Computed values

| formula | space group | theory | remark | formation energy from the elements [eV atom⁻¹] |
|---|---|---|---|---|
| Mo2Sn3Ge | Fmm2 | DFT-HSE06 | - | 0.04 |
| In2Ga2AlP5 | I-4m2 | DFT-HSE06 | doubtful: it includes the strain energy of another functional's geometry | -0.47 |
| rhombohedral CsKPdH2 | R3m, #160 | AM05 | - | -0.30 |
| trigonal NbPtS2Se2 | P-3m1, #164 | r²SCAN+D3(BJ) | - | -0.80 |
| MgCdCu2O4 | R3m | DFT-HSE06 | doubtful: it includes the strain energy of another functional's geometry | -1.03 |
| orthorhombic SrIn2O4 | Ama2, #40 | DFT-HSE06 | doubtful: it includes the strain energy of another functional's geometry | -1.87 |
| rhombohedral ScLiSSe | R3m, #160 | DFT (LDA) | - | -1.73 |
| monoclinic AgCuCdGeSe2S2 | C2, #5 | PET-OMAD-S+D3(BJ) (machine-learned potential) | - | -0.32 |
| rhombohedral Na3Sc2AlSb3H3 | R3, #146 | DFT-HSE06 | - | -0.42 |
| tetragonal Ba2Se3 | I41md, #109 | DFT (LDA) | - | -1.64 |
| tetragonal PbTe3 | P4/mmm, #123 | DFT-r2SCAN | - | -0.18 |
| rhombohedral TiSi6C7 | R3m, #160 | PET-OMAD-S (machine-learned potential) | - | -0.21 |
| cubic Y2CuIn | Fm-3m, #225 | PET-OMat-S (machine-learned potential) | - | -0.35 |
| CaRhAlSi2 | I-4m2 | MACE-MPA-0 (machine-learned potential) | - | -0.68 |
| tetragonal Ti2CuSn | P4/mmm, #123 | DFT-r2SCAN | - | -0.25 |
| monoclinic In3GaAlP5 | Cm, #8 | r²SCAN+SOC | - | -0.47 |
| trigonal In2PBi | P3m1, #156 | PET-MAD-S 1.6 (machine-learned potential) | - | -0.14 |
| rhombohedral PbAlBHfSe6 | R3, #146 | DFT-r2SCAN | - | -0.75 |
| orthorhombic V2HfWS8 | Pmm2, #25 | HSE06+D3(BJ) | - | -1.15 |
| MgZn5O6 | P3m1 | DFT-PBEsol | - | -1.67 |
| Sc4HfZrN4 | C2/m | TM | - | -1.59 |
| TiTaNi | Fmmm | revTPSS | doubtful: it includes the strain energy of another functional's geometry | -0.26 |
| orthorhombic ScRhPtAu | Pmmm, #47 | rev-vdW-DF2 | doubtful: it includes the strain energy of another functional's geometry | -0.83 |
| trigonal SrInGeH | P3m1, #156 | DFT-r2SCAN | - | -0.50 |